DFT results

With r2SCAN, we obtain for Mn4BeGaB4 [Pmmm] a density ρ of 6.19 g cm⁻³, an E_coh of 4.73 eV per atom and a Fermi-level density of states of 0.341 per eV per atom. With r2SCAN, we obtain for BaLa2Ga2As4 [P-1] a density ρ of 5.63 g cm⁻³, an energy above the lowest-energy combination of other phases of 23 meV per atom and an E_coh of 4.25 eV per atom. Calculations on BiMo2O7 [P-1, No. 2] with r2SCAN+rVV10 yield a density ρ of 5.87 g cm⁻³, an energy above the lowest-energy combination of other phases of 100 meV per atom and an E_coh of 5.33 eV per atom. Calculations on BaLaMnF7 [P212121] with r2SCAN+U yield a density ρ of 5.08 g cm⁻³ and an energy above the lowest-energy combination of other phases of 71 meV per atom.